compound	symmetry	system	method	density of states within about 0.4 eV of the Fermi level [states/eV per atom]	spin polarisation near the Fermi level [%]	largest spin moment on one atom [μB]
Mg2GdNi9	R-3m	neutral Ni vacancy (site 3 of 3), 36-atom cell	DFT (PBEsol)	1.107	-12.97	6.920